Calculated properties

* Ta(NMe2)5 adsorbed on bare amorphous InGaZnO4, molecularly adsorbed at 0.86 per nm²: r2SCAN+rVV10 (remark: partly dissociated, with a bond stretched by over 18%; one small patch, and a learned potential made the glass; at best metastable, as a reacted form is lower in r2SCAN+rVV10; a bond of the surface opens) shortest bond from adsorbate N to surface Zn 1.99 Å, shortest bond from adsorbate Ta to surface O 1.92 Å, shortest bond from adsorbate N to surface Ga 1.91 Å, largest change in Ta-N bond length on adsorption 0.495 Å, largest change in C-N bond length on adsorption 0.037 Å, largest change in C-H bond length on adsorption -0.018 Å
* normal near-interface Si-Si bond with Cl introduced at the site in model 2 of the SiO2/Si(001) stack, distance from interface 1 into the Si: 1.9 Å: r2SCAN (remark: one site in one model; shallow levels aren't counted; the passivant doesn't stay bonded at the defect; the defect moves or rebonds away from this site; includes a wider rearrangement of the stack) most stable defect charge state with the Fermi energy at the top of the silicon valence band 1 e, most stable charge state for a Fermi level at the Si conduction-band edge -1 e
* hydrolysis of Si(OH)3–NHCH3 (a cluster mimicking SiCN) at the Si–N bond promoted by H3PO4(aq), 3 additional explicit water molecules, 1 M etchant, associative mechanism: LC-ωPBE-D3(BJ)/SMD//B3LYP-D4 (remark: this method missed its lab check) Gibbs free energy of the reactant complex relative to the separated reactants at 25 °C -16.2 kJ mol⁻¹, G_rel of the 1st TS (forming Si–O bond, 25 °C, zero at separated reactants) 1.5 kJ mol⁻¹, relative free energy ΔG of the adduct IM1 at 25 °C (separated reactants taken as zero) -16.4 kJ mol⁻¹, Gibbs free energy of the second intermediate (adduct) relative to the separated reactants at 25 °C -20.0 kJ mol⁻¹, G(TS3, Si-N breaking) − ΣG(isolated reactants) at 25 °C 4.6 kJ mol⁻¹, ΔG of the product complex vs. separated reactants (25 °C) -83.4 kJ mol⁻¹
* MoNiP in P-62m, after r2SCAN structural relaxation: HSE06 + Boltzmann transport with a constant relaxation time (remark: the same calculation in r2SCAN missed its lab check on Hall coefficients for a constant mean free path) ordinary R_H at 295 K (H ∥ a, low-field limit, negative if electron-like) -10.6 ×10⁻¹⁰ m³/C, ordinary Hall coefficient R_0 in the low-field limit (T = 295 K, H ∥ c, negative for electrons) -10.0 ×10⁻¹⁰ m³/C, direction-averaged ordinary low-field Hall coefficient R_H at 295 K (negative for electrons) -10.4 ×10⁻¹⁰ m³/C
* CH2CHCH2 adsorbed on the Ni/Si-terminated NiSi(111) surface: r2SCAN+rVV10//rev-vdW-DF2 (remark: the same calculation in rev-vdW-DF2 missed its lab check) ΔE_form (ref. CH4(g) and H2(g)) 1.22 eV
* a-SiO2 (4.1 OH/nm²), reaction O-H* + RuO4 → O-RuO3(OH)*, simulation cell cross-section 1.45 nm²: r2SCAN+rVV10 (remark: one patch of a glass that a learned potential made; the slab has a lower form) H–O bond length of the newly formed bond in the product 0.97 Å, Ru–O bond length of the newly formed bond in the product 2.06 Å
* gaseous CHCl, name: chloromethylene: ωB97M-V//ωB97X-D3(BJ) (remark: a ground state's spin is unsure) ΔE_elec(triplet − singlet) 0.30 eV
* monoclinic zirconia, fluorine-carbon pair (F(O)–C(O)), charge -1, on the O site with 4 Zr at 2.15 to 2.27 Å and the O site with 3 Zr at 2.05 to 2.16 Å, atom: C with 4 Zr at 2.12 to 2.16 Å, 1 F at 2.61 Å and 2 O at 2.70 to 2.74 Å, part of the defect: r2SCAN ΔSCF (remark: such values missed their lab check) initial-state C 1s binding-energy shift with respect to the C interstitial with charge +4 -10.10 eV
* amorphous hydrogenated silicon carbonitride (a-SiCN:H) containing 39 at.% hydrogen (Si36N22C28H54 model), reaction Si-H + H2S → Si-SH + H2 of one molecule with one Si-H bond, at one 1.5 Å bond picked for a low product, with the attacked Si bonded to 1 H, 1 N and 2 C, and the leaving H to 1 Si, in the product: r2SCAN+rVV10 (remark: the glass is a bond-switching model) separation between the Si under attack and the incoming molecule's S 2.18 Å
* O vacancy near the amorphous HfO2/amorphous InGaZn4O7 interface, mixed Ga/In/Zn coordination (1/1/2), 1.8 Å inside a-InGaZn4O7 from interface 1: HSE06 (remark: one site in one model) total spin magnetisation in charge state +2 0.00 μ_B, minimum Zn–Zn distance across the vacancy (q = +2) 2.98 Å
* ZB indium phosphide, rhodium-on-indium substitution (Rh(In)): r2SCAN+rVV10 with HSE06 band edges (remark: a charge may not be stable) most positive stable charge state 2 e
* a bilayer of H-MoSTe (S-Mo-Te from the bottom) on WSe2 in AbA BcB stacking, sites lettered from the bottom, anions in capitals, strained to a common lattice: rev-vdW-DF2 in Quantum ESPRESSO on VASP's geometries (remark: not checked against measurements; a Janus layer's step is sensitive to this code's pseudopotentials) potential step ΔV (upper minus lower vacuum) 1231.7 mV
* reaction TiCpCl3* → Ti(cyclo[CCHCHCHCH])Cl3* + H* on Al-terminated Al3Ti(110): harmonic transition-state theory on r2SCAN+rVV10//rev-vdW-DF2 (remark: the same calculation in rev-vdW-DF2 missed its lab check on barriers; may include the slab's own magnetism) log10 of the forward rate coefficient in s⁻¹ at 200 °C 3.4, log10 of the forward rate coefficient in s⁻¹ at 300 °C 4.9, log10 of the forward rate coefficient in s⁻¹ at 400 °C 6.1, lg(k_rev/s⁻¹) at 300 °C, site-normalised, unit coverages 2.6, log10 of the reactive uptake coefficient per gas-surface collision at T = 300 °C -2.5
* 4H-SiC in P63mc, interstitial Pt, net spin 0 μB at charge 0 and 1 μB at charge -1: HISS (remark: from an extrapolated curve; such barriers missed their lab check, and real ones can be far lower) classical barrier to electron trapping by the defect in charge state 0, from configuration-coordinate curves 0.04 eV, ΔE_b for e⁻ capture (Marcus), initial charge state 0 0.03 eV, non-radiative hole-capture barrier by Marcus theory, starting from charge state -1 1.67 eV
* gas-phase DEA pathway of RuO(OH) with RuO⁻ as the ionic fragment and OH as the neutral fragment: PBE0-D3(BJ)//ωB97X-D3(BJ) (remark: not checked against measurements; a ground state's spin is unsure) thermodynamic threshold energy at 0 K 2.36 eV
* gas-phase dissociative ionization e⁻ + SiMeCl → SiMe⁺ + Cl + 2 e⁻: CCSD(T)//ωB97X-D3(BJ) (remark: not checked against measurements) thermodynamic threshold energy at 0 K 11.51 eV